- non-crystalline In-Mg oxide with In and Mg in a 5:1 molar ratio: hybrid DFT (HSE06) (remark: a learned potential made the glass; not checked against measurements) In contribution to the conduction band minimum 43 %, Mg contribution to the conduction band minimum 4 %, O contribution to the conduction band minimum 53 %
- amorphous In-Ga-Zn-O (In:Ga:Zn = 2:1:2): hybrid DFT (HSE06) (remark: a learned potential made the glass) In contribution to the conduction band minimum 26 %, Ga contribution to the conduction band minimum 7 %, Zn contribution to the conduction band minimum 17 %, O contribution to the conduction band minimum 50 %